Computed values

When a surface Hf atom (bonded to 6 O, and to N of the adsorbate; 0.8 Å below the adsorbate-free surface's top heavy atom) beside the adsorbed product of the step SiH(NMe2)3 → SiH(NMe2)2* + NMe2* on pristine monoclinic HfO2(-111) (coverage 0.76 per nm²) is calculated with r²SCAN ΔSCF on r²SCAN+rVV10 geometries (remark: its lab check passed, but had no case like this; the product may have lower forms; less sure for a transition metal in a compound), the Hf 4f7/2 binding energy shift relative to the substrate peak is -0.23 eV, the Hf 4f7/2 CLS in the initial-state approximation, relative to the substrate peak is -0.20 eV and the screening component of the substrate-referenced hafnium 4f7/2 binding-energy shift is -0.03 eV.